Crystal; Space group; Theory; ΔHf [eV atom⁻¹]
CaScSb; P4/nmm; PET-OMAD-S (machine-learned potential); -0.88